DFT results

The neutral V_Al defect in AlPt6Mg (P4/mmm, tetragonal) (cell size N_atoms = 32) was studied in DFT (PBEsol), where its N(E) within ~0.4 eV of E_F equals 0.734 states/eV per atom.

Al5Co6Nb(010) (Cmmm, orthorhombic) (18.3 Å slab) was studied in vdW-DF2, where its magnetic moment equals 0.09 Bohr magnetons per atom.

Within HSE06 hybrid DFT, ZnPd2Fe(110) (P4/mmm, tetragonal) (3.9 Å slab) (remark: doubtful: it includes the strain energy of another functional's geometry) is found to have a surface formation energy of 1.45 J m-2.

The Pt_Ni defect in a sheet of NiSn2F6 (1/4 substitution) was studied in HSE06 hybrid DFT, where its VBM depth below vacuum equals 7.72 eV.

Within optB88-vdW, Cu3Au-type Ir3Ta is found to have a N(E) within ~0.4 eV of E_F of 0.415 states/eV per atom.

Within r2SCAN meta-GGA, AgCo2Ru(11-20) (P3m1, trigonal) (7.9 Å slab) is found to have a N(E) within ~0.2 eV of E_F of 0.759 states/eV per atom, a DOS spin polarization near E_F of -37.04 % and a largest local spin magnetic moment μ_spin of 2.133 μB.

ZrSnSe4 (Imm2) was studied in rVV10, where its B_0 equals 28 GPa.

Within r2SCAN meta-GGA, AlGa6AsSb6 (R3m, rhombohedral) is found to have a N(E) within ~0.4 eV of E_F of 0.041 states/eV per atom.

The Ti_Zr defect in reidite (ZrSiO4) (I41/a, tetragonal) (1/4 substitution) was studied in LMBJ, where its theoretical largest spacing between adjacent energy levels near the Fermi level equals 3.372 eV and its theoretical electronic gap between occupied and empty levels equals 3.372 eV. Experiment gives undoped ZrSiO4 (body-centred tetragonal, I41/amd) a band gap of 6.5 eV (approximate).

Within MVS, the neutral Sn_i defect in Sn2Pd3S2 (I213, cubic) (cell size N_atoms = 28) is found to have a N(E) within ~0.4 eV of E_F of 0.344 states/eV per atom.

Within vdW-DF-C09, Ir(10-11) (R-3m, rhombohedral) (11.7 Å slab) is found to have a WF of 5.53 eV. In experiments on Ir (phase not stated), the work function is 5.4 eV (value at 0 K, vacuum thermionic emission).

Within DFT (PBEsol), BiCuS2(100) (Fdd2, orthorhombic) (7.6 Å slab) is found to have an average nearest-neighbor distance of 2.320 Å, a geometric slab thickness excluding atomic radii of 6.022 Å and a shortest interatomic distance of 2.183 Å.

The P_Mo defect in alpha-MoTe2 (1/8 substitution) was studied in DFT-LDA, where its theoretical electronic gap between occupied and empty levels equals 0.000 eV.

Within HSEsol, ZnRh2Mo(110) (P4/mmm, tetragonal) (7.9 Å slab) is found to have a WF of 4.76 eV.

Within rSCAN, Ga4Rh4ZrHf3Mg4 (P-43m, cubic) (remark: doubtful: the k-mesh, or the interpolation on it, may be too coarse) is found to have a reflectance (589 nm) of 40.66 %, an index of refraction n for 589 nm light of 2.854 and a 589 nm extinction coefficient of 2.094.

The P_O defect (site 2 of 3) in Li2CsH3O3 (P21/m, monoclinic) (16.7% P-doped) was studied in evGW0@r2SCAN (remark: doubtful), where its theoretical largest spacing between adjacent energy levels near the Fermi level equals 3.210 eV.

Ge5Si3C2 (Imm2) was studied in PET-OMAD-S (machine-learned potential), where its B_0 equals 104 GPa.

The Y_Hf defect (6-fold site) in Ni4Hf3Si4 (Immm, orthorhombic) (1/9 substitution) was studied in PET-OMat-S (machine-learned potential), where its energy of substitution equals -0.14 eV.

Within r2SCAN meta-GGA, AlPtCaSr(11-20) (R3m, rhombohedral) (6.5 Å slab) is found to have a surface formation energy of 0.80 J m-2.

The neutral Co_Zr defect in In5Co2Zr2Hf2 (P2/m, monoclinic) (cell size N_atoms = 33) was studied in HSE06 hybrid DFT, where its N(E) within ~0.4 eV of E_F equals 0.365 states/eV per atom, its DOS spin polarization near E_F equals 16.10 %, its net μ_spin per cell equals 7.229 μB and its largest local spin magnetic moment μ_spin equals 2.381 μB.

The neutral V_As defect (site 4 of 5) in As5Te7I (P1, triclinic) (26-atom cell, chemical potentials of the pure elements) was studied in r2SCAN+rVV10 (remark: doubtful: it includes the strain energy of another functional's geometry), where its formation energy E_f equals 1.78 eV.

In3AsS3(010) (Cm, monoclinic) (8.1 Å slab) was studied in r2SCAN+rVV10, where its VBM depth below vacuum equals 6.13 eV.

Within DFT (PBEsol), GeSi7C7Sn (R3m, rhombohedral) is found to have a ΔH_f of 0.09 eV atom⁻¹.

Within r2SCAN meta-GGA, the neutral C_N defect in Mo3NbC2N2 (P-6m2, hexagonal) (32-atom cell, chemical potentials of the pure elements) is found to have a formation energy E_f of 1.49 eV.